At the DFT-r2SCAN level, Nb4ScGe3 (No. 140) shows a density of 7.78 g/cm³, an energy above competing phases of 117 meV/atom, a cohesive energy of 5.70 eV/atom and a states at Fermi level of 0.58 per eV per atom.

At the DFT-r2SCAN level, NaZnInS3 (R3m) shows a volume of 20.5 Å³ per atom.

At the r²SCAN+U level, Cs3TlMo2(SO4)6 (P-3) (remark: the magnetic order is undecided) shows a largest atomic moment of 1.81 μB, a magnetisation of 0.12 T and a lead of parallel spins over the best other order of 0.0 meV per magnetic atom.

According to r²SCAN+rVV10, Sr2Pd (R-3m) has a volume of 38.3 Å³ per atom.

At the DFT-r2SCAN level, the (102) surface of BeGa2SiN4 (I-4) shows a surface energy of 2.34 J/m².

In the lab, NiO (Fm-3m) shows a linear thermal expansion coefficient of 14 10⁻⁶/K. In the lab, NiO (trigonal, R-3m) shows a Grüneisen parameter of 1.391 (single crystal, 296 K, ultrasonic pulse). According to r²SCAN, quasi-harmonic to first order, NiO (nickel oxide) (No. 225) has a mean linear thermal expansion at 300 K by r2SCAN of 9.8 10⁻⁶/K, a mean linear thermal expansion from 300 to 1000 K by r2SCAN of 11.3 10⁻⁶/K, a mean Grüneisen parameter at 300 K by r2SCAN of 1.66 and a thermal pressure coefficient at 300 K by r2SCAN of 6.19 MPa/K.

At the r²SCAN+rVV10 level, InHgP2 (No. 121) shows an energy of formation of 0.19 eV per atom.

According to DFT-r2SCAN, WTi4C4N (No. 194) has a volume of 10.0 Å³ per atom.

At the DFT-r2SCAN level, TiSi2O6 (No. 9) shows a bulk modulus of 12 GPa.

At the r²SCAN+rVV10 level, Ni3CaSr (No. 164) shows an energy of formation of -0.04 eV per atom.

At the DFT-r2SCAN level, the (10-12) surface plane of GaInTeO6 (No. 163) shows a surface energy of 1.23 J/m².

At the DFT-r2SCAN level, Sc2Y2SrSi2S (No. 123) shows a shear modulus of 45 GPa and a Young's modulus of 111 GPa.

According to DFT-r2SCAN, ordered Mg0.5Zn0.5O (No. 55) has a net moment of 0.00 μB per atom.

According to DFT-r2SCAN, UPt5Cd2 (P4/mmm) has a volume of 17.5 Å³ per atom.

According to DFT-r2SCAN, Ta2NaN3 (No. 160) has a density of 10.26 g/cm³, a cohesive energy of 6.29 eV/atom and a states at Fermi level of 0.042 per eV per atom.

According to DFT-r2SCAN, GdCu11BO16P3 (No. 8) has an energy of formation of -1.44 eV per atom.